- cesium protactinium fluoride Cs2PaF7 in C2/c: DFT (r2SCAN) energy of formation -3.77 eV per atom
- plutonium iodide PuI3 in Cmcm, two-dimensional structure, 1-layer: r2SCAN+D3(BJ) energy of formation -1.64 eV per atom
- barium vanadium nitride BaVN3 in Cmcm: MS0 (remark: doubtful: it includes the strain energy of another functional's geometry) energy of formation -0.86 eV per atom
- YZr2Ni9 in R-3m: N12 energy of formation -0.42 eV per atom
- CeNiSi4 in Cmcm: OFR2 (remark: doubtful: it includes the strain energy of another functional's geometry) energy of formation -0.43 eV per atom
- Ti4Nb4Rh in I4/mmm: hybrid DFT (HSE06) (remark: doubtful: it includes the strain energy of another functional's geometry) energy of formation -0.19 eV per atom
- Ba-Co-Ga compound BaCo2Ga5 in Immm: hybrid DFT (HSE06) (remark: doubtful: it includes the strain energy of another functional's geometry) energy of formation -0.19 eV per atom
- Au3In2Sn in P21/m: hybrid DFT (HSE06) (remark: doubtful: it includes the strain energy of another functional's geometry) energy of formation -0.15 eV per atom
- KRbLiHgF6 in F-43m: DFT (PBEsol) energy of formation -2.18 eV per atom
- zirconium cobalt silicide ZrCoSi in P4/nmm: DFT-LDA (remark: doubtful: it includes the strain energy of another functional's geometry) energy of formation -0.93 eV per atom
- ordered CdSn0.5Si0.5P2 in I-4: DFT (r2SCAN) energy of formation -0.23 eV per atom
- Ag-Cu-Au-Sn compound AgCu2AuSn2 in Cmcm: DFT (PBEsol) energy of formation -0.05 eV per atom